We ran isotropic Eliashberg theory in PBEsol on Y$_3$Ir$_3$Zn in Cmcm, no. 63 and found that its superconducting temperature by isotropic Eliashberg theory is 0.4 K. When ScCuSi in P-62m, no. 189 is calculated with isotropic Eliashberg theory in r²SCAN, the superconducting temperature by isotropic Eliashberg theory is 0.0 K. When Pb2La4I3 in P-3m1 is calculated with isotropic Eliashberg theory in PBEsol, the superconducting temperature by isotropic Eliashberg theory is 0.0 K. When La$_2$Zn$_3$Al$_6$ in P-62m, no. 189 is calculated with isotropic Eliashberg theory in r²SCAN, the superconducting temperature by isotropic Eliashberg theory is 0.0 K. We ran isotropic Eliashberg theory in r²SCAN on Ti$_6$N$_5$ in C2/m, no. 12 and found that its superconducting temperature by isotropic Eliashberg theory is 3.1 K. We ran isotropic Eliashberg theory in r²SCAN on Ti$_4$ON$_3$ in Pm-3m, no. 221 and found that its superconducting temperature by isotropic Eliashberg theory is 22.6 K. We ran isotropic Eliashberg theory in r²SCAN on TiCuGa$_2$ in P4/mmm, no. 123 and found that its superconducting temperature by isotropic Eliashberg theory is 0.0 K. When Nb$_3$SiC in Cmcm, no. 63 is calculated with isotropic Eliashberg theory in r²SCAN, the superconducting temperature by isotropic Eliashberg theory is 1.2 K. When YNiC in P4$_2$/mmc, no. 131 is calculated with isotropic Eliashberg theory in r²SCAN, the superconducting temperature by isotropic Eliashberg theory is 0.0 K. We ran isotropic Eliashberg theory in r²SCAN on La$_4$HgTe$_3$ in Cmmm, no. 65 and found that its superconducting temperature by isotropic Eliashberg theory is 0.0 K. We ran isotropic Eliashberg theory in PBEsol on Nb$_4$ZnSi in P4/mcc, no. 124 and found that its superconducting temperature by isotropic Eliashberg theory is 2.4 K. We ran isotropic Eliashberg theory in r²SCAN on Sc4RuAl3 in P4/mmm and found that its superconducting temperature by isotropic Eliashberg theory is 0.0 K. When DyRu2Si2 in I4/mmm is calculated with isotropic Eliashberg theory in r²SCAN, the superconducting temperature by isotropic Eliashberg theory is 0.0 K. When HoNiGe$_3$ in Cmmm, no. 65 is calculated with isotropic Eliashberg theory in r²SCAN, the superconducting temperature by isotropic Eliashberg theory is 0.6 K. When MgTi$_4$N$_5$ in Immm, no. 71 is calculated with isotropic Eliashberg theory in r²SCAN, the superconducting temperature by isotropic Eliashberg theory is 8.4 K. When LaMg4Pd in Cmcm (spin-orbit: if heavy) is calculated with isotropic Eliashberg theory in r²SCAN, the superconducting temperature by isotropic Eliashberg theory is 0.7 K. We ran isotropic Eliashberg theory in r²SCAN on hexagonal Ti$_5$Si$_3$ and found that its superconducting temperature by isotropic Eliashberg theory is 0.0 K. When Hf$_4$GaC$_2$ in P6$_3$/mmc, no. 194 is calculated with isotropic Eliashberg theory in r²SCAN, the superconducting temperature by isotropic Eliashberg theory is 0.0 K. We ran isotropic Eliashberg theory in r²SCAN on Sr$_2$RhGa in R3m, no. 160 and found that its superconducting temperature by isotropic Eliashberg theory is 0.0 K. We ran isotropic Eliashberg theory in r²SCAN on Y$_5$As$_4$S in Immm, no. 71 and found that its superconducting temperature by isotropic Eliashberg theory is 0.0 K. We ran isotropic Eliashberg theory in r²SCAN on Sc$_2$InS in P6$_3$/mmc, no. 194 and found that its superconducting temperature by isotropic Eliashberg theory is 0.0 K. We ran isotropic Eliashberg theory in PBEsol on Y$_2$SCl$_2$ in R-3m, no. 166 and found that its superconducting temperature by isotropic Eliashberg theory is 1.3 K. We ran isotropic Eliashberg theory in r²SCAN on KRhAs in P4/nmm, no. 129 and found that its superconducting temperature by isotropic Eliashberg theory is 0.0 K. We ran isotropic Eliashberg theory in PBEsol on Nb$_3$Mo$_3$Al$_2$ in R32, no. 155 and found that its superconducting temperature by isotropic Eliashberg theory is 8.5 K.